Calculated properties

[r2SCAN] CsLiSnBr2Cl4 [C2, No. 5] (remark: doubtful): hole eff. mass (directional harmonic avg.) = 5.774 m₀
[WC] ScSnIO6 [P312, No. 149] (remark: doubtful: it relaxed to a cell whose proportions differ from the given one's by over 8%): hole eff. mass (directional harmonic avg.) = 2.129 m₀
[MS2] Ca3AsFBr2 [P4/mmm, No. 123]: hole eff. mass (directional harmonic avg.) = 0.411 m₀
[vdW-DF3-opt2] AgCd2GaS4 [I-42m, No. 121]: hole eff. mass (directional harmonic avg.) = 0.354 m₀
[r2SCAN] AlB3N3P [Cm, No. 8] (remark: doubtful): hole eff. mass (directional harmonic avg.) = 0.385 m₀
[TASK] KNaLiAlH6 [F-43m, No. 216]: hole eff. mass (directional harmonic avg.) = 0.763 m₀
[LMBJ] CsMgAs [P4/nmm] (remark: doubtful): hole eff. mass (directional harmonic avg.) = 0.900 m₀
[LDA] Li2HfBr6 [P-31m, No. 162]: hole eff. mass (directional harmonic avg.) = 0.703 m₀, Voigt–Reuss–Hill shear modulus = 13.42 GPa, VRH Young's modulus = 33.60 GPa, elastic modulus C11 = 53.49 GPa, elastic modulus C12 = 14.73 GPa